{"compound": "hexagonal Al1 C1 Ta2", "space_group": "No. 194", "system": "vacancy-mediated migration of Ca, from substitutional Ca on the Al sublattice plus an Al vacancy, the most stable pair having Ca on an Ta site", "method": "optB86b-vdW on r2SCAN geometries", "remark": "the same calculation in r2SCAN missed its lab check; an upper bound", "Q at fixed vacancy concentration [eV]": 0.81}
{"compound": "hexagonal N1 Ta1", "space_group": "No. 189", "system": "vacancy-mediated migration of Co, substitutional on the Ta site, paired with V_Ta", "method": "RPBE on r2SCAN geometries", "remark": "the same calculation in r2SCAN missed its lab check; may not be converged with the cell's size; a lower path may be missing", "Q at fixed vacancy concentration [eV]": 3.32}
{"compound": "IrAl", "space_group": "Pm-3m", "system": "Ti migration by the vacancy mechanism, on Al's site, paired with a vacancy of Al", "method": "optB86b-vdW on r2SCAN geometries", "remark": "the same calculation in r2SCAN missed its lab check", "Q at fixed vacancy concentration [eV]": 3.26}
{"compound": "RuSi", "space_group": "Pm-3m", "system": "Mo migration by the vacancy mechanism, on Si's site, paired with a vacancy of Si", "method": "r2SCAN", "remark": "this method missed its lab check; an upper bound", "Q at fixed vacancy concentration [eV]": 3.08}
{"compound": "RhAl", "space_group": "Pm-3m", "system": "Cd migration by the vacancy mechanism, on Rh's site, paired with a vacancy of Rh", "method": "PBEsol on r2SCAN geometries", "remark": "the same calculation in r2SCAN missed its lab check; may not be converged with the cell's size; an upper bound", "Q at fixed vacancy concentration [eV]": 3.26}
{"compound": "hexagonal C1 Mo1", "space_group": "No. 187", "system": "vacancy-mediated migration of Be, substitutional on the C site, paired with V_C", "method": "RPBE on r2SCAN geometries", "remark": "the same calculation in r2SCAN missed its lab check", "Q at fixed vacancy concentration [eV]": 1.83}
{"compound": "cubic Ru1 Ti1", "space_group": "No. 221", "system": "vacancy-mediated migration of Ni, substitutional on the Ru site, paired with V_Ru", "method": "RPBE on r2SCAN geometries", "remark": "the same calculation in r2SCAN missed its lab check; an upper bound", "Q at fixed vacancy concentration [eV]": 3.65}
{"compound": "cubic C1 Ti1", "space_group": "No. 225", "system": "vacancy-mediated migration of K, substitutional on the Ti site, paired with V_Ti", "method": "PBEsol on r2SCAN geometries", "remark": "the same calculation in r2SCAN missed its lab check; an upper bound; a lower path may be missing", "Q at fixed vacancy concentration [eV]": 1.14}
{"compound": "MoP", "space_group": "P-6m2", "system": "Ta migration by the vacancy mechanism, on Mo's site, paired with a vacancy of Mo", "method": "optB86b-vdW on r2SCAN geometries", "remark": "the same calculation in r2SCAN missed its lab check; a structure wasn't relaxed in its final electronic state", "Q at fixed vacancy concentration [eV]": 4.01}
{"compound": "orthorhombic Si2 Zr1", "space_group": "No. 63", "system": "vacancy-mediated migration of Mg, Si-site substitution with a V_Si partner, c < a < b setting", "method": "PBEsol on r2SCAN geometries", "remark": "the same calculation in r2SCAN missed its lab check", "Q at fixed vacancy concentration [eV]": 1.20}
{"compound": "hexagonal Al1 N1 Ti2", "space_group": "No. 194", "system": "vacancy-mediated migration of Ir, substitutional on the Al site, paired with V_Al", "method": "optB86b-vdW on r2SCAN geometries", "remark": "the same calculation in r2SCAN missed its lab check", "Q at fixed vacancy concentration [eV]": 0.81}
{"compound": "orthorhombic Si2 Ti1", "space_group": "No. 63", "system": "vacancy-mediated migration of Os, on the Ti site, paired with a V_Ti, axes a < c < b", "method": "optB86b-vdW on r2SCAN geometries", "remark": "the same calculation in r2SCAN missed its lab check; an upper bound", "Q at fixed vacancy concentration [eV]": 3.98}
{"compound": "RuAl", "space_group": "Pm-3m", "system": "Os migration by the vacancy mechanism, on Ru's site, paired with a vacancy of Ru", "method": "r2SCAN", "remark": "this method missed its lab check", "Q at fixed vacancy concentration [eV]": 2.48}
{"compound": "hexagonal N1 Nb1", "space_group": "No. 187", "system": "vacancy-mediated migration of Cd, substitutional on the N site, paired with V_N", "method": "r2SCAN", "remark": "this method missed its lab check; an upper bound; a structure wasn't relaxed in its final electronic state", "Q at fixed vacancy concentration [eV]": 2.33}
{"compound": "cubic Ni3 Si1", "space_group": "No. 221", "system": "vacancy-mediated migration of Fe, substitutional on the Ni site, paired with V_Ni", "method": "r2SCAN", "remark": "this method missed its lab check; an upper bound", "Q at fixed vacancy concentration [eV]": 1.09}
{"compound": "hexagonal B2 Nb1", "space_group": "No. 191", "system": "vacancy-mediated migration of W, substitutional on the Nb site, paired with V_Nb", "method": "optB86b-vdW on r2SCAN geometries", "remark": "the same calculation in r2SCAN missed its lab check", "Q at fixed vacancy concentration [eV]": 5.51}
{"compound": "tetragonal Al3 Ru2", "space_group": "No. 139", "system": "vacancy-mediated migration of vanadium, substitutional on the Ru site, paired with V_Ru", "method": "RPBE on r2SCAN geometries", "remark": "the same calculation in r2SCAN missed its lab check; an upper bound", "Q at fixed vacancy concentration [eV]": 2.82}